{"compound": "Sn5MgO6", "space_group": "P4mm", "method": "optB88-vdW", "hole effective mass mh* harmonically averaged over directions [m₀]": 1.494}